Calculated properties

Compound & Space group & Theory & Result \\
\hline
AuLi2S2 & I4/mmm, tetragonal & r²SCAN+D3(BJ) & mass per unit volume 5.086 g/cc; nearest-neighbor distance averaged over all atoms 2.345 angstrom; a-axis lattice constant 3.497 angstrom; average distance from the Li site to its 4 nearest neighbors 2.489 angstrom \\
TiWCu2Rh2 & Imm2, orthorhombic & r2SCAN & mass per unit volume 11.26 g/cc; nearest-neighbor distance averaged over all atoms 2.525 angstrom; a-axis lattice constant 4.652 angstrom; lattice constant b 5.177 angstrom; c lattice constant 6.913 angstrom; average distance from the Ti site to its 16 nearest neighbors 2.910 angstrom \\